| formula | space group | system | method | remark | result |
|---|---|---|---|---|---|
| 2H-NbS2 | - | uniaxially strained by +2% along [11-20] | rev-vdW-DF2 | - | V/N 19.0 Å3/atom |
| Pt3Sn | Pmmn | on the lattice of Ni3Sn | GGA-PBEsol | - | electronic density of states near the Fermi level (within about 0.2 eV) 0.324 states/eV per atom |
| orthorhombic Sr4SeTe3 | #65 | under uniaxial strain of +2.4% in the [100] direction, other dimensions fixed | GLLB-SC | - | direction-averaged hole mass m_h (harmonic mean) 0.497 m0 |
| cubic CuAl2O4 | #227 | uniaxially strained by -1% along [111] | GGA-PBEsol | - | electronic density of states near the Fermi level (within about 0.4 eV) 0.484 states/eV per atom; spin polarization P close to the Fermi level -69.03 %; largest local spin magnetic moment μ_spin 0.635 μB; elastic strain energy 0.650 meV atom⁻¹; uniaxial normal stress (compression negative) -2.113 GPa |
| Ta3Pt5 | Cmmm | - | GGA-PBEsol | - | calculated band-gap energy 0.00 eV |
| tetragonal double perovskite Sr2FeNbO6 | - | - | HSE06 hybrid DFT | not the ground state; doubtful: the run may have ended in a false, metastable or unconverged electronic or spin state | net spin moment 0.10 μ_B/atom |
| CrWF6 | R-3 | - | GGA-PBEsol | - | enthalpy of formation -2.19 eV/atom |
| orthorhombic HfMo5 | #65 | at the lattice parameters of TiMo5 | HISS | - | calculated band-gap energy 0.00 eV |
| tetragonal BaCoO2H | #123 | - | AM05 | - | enthalpy of formation -1.42 eV/atom |
| monoclinic B2SbAs | #8 | Cm atomic arrangement with 50% mixed pairs | GW (G0W0@HSE06) | - | calculated band-gap energy 1.36 eV |
| triclinic PdSe2Br6 | #2 | - | SCAN+rVV10 | - | V/N 30.3 Å3/atom |
| monoclinic In2Ga2S5Se | #5 | - | r2SCAN meta-GGA | - | B_0 85 GPa |
| Mn2CoFe3 | Cmmm | - | SOGGA | - | electronic density of states near the Fermi level (within about 0.2 eV) 1.497 states/eV per atom; spin polarization P close to the Fermi level 2.51 %; largest local spin magnetic moment μ_spin 1.043 μB |
| monoclinic TiZr2Se3Te2S | #8 | - | HSE06+D3(BJ) | - | electronic density of states near the Fermi level (within about 0.2 eV) 0.099 states/eV per atom |
| monoclinic ZrMoSe4 | #8 | - | HSE06+D3(BJ) | - | electronic density of states near the Fermi level (within about 0.2 eV) 0.207 states/eV per atom |
| tetragonal Ti2Ni | #140 | - | SCAN | - | electronic density of states near the Fermi level (within about 0.2 eV) 1.416 states/eV per atom |